Computed values

* La2ZrO5 (Pnma): r2SCAN+rVV10 crystal density 5.70 g/cm³, decomposition energy (negative if stable) 38 meV/atom, cohesive energy 7.36 eV/atom
* La2Ga6Al (P-3m1), interstitial N: DFT-r2SCAN E_b of one added N atom 0.29 eV, volume occupied by a single inserted N atom 8.9 Å3, M_tot(host cell + one N atom) − M_tot(host cell) 0.00 μB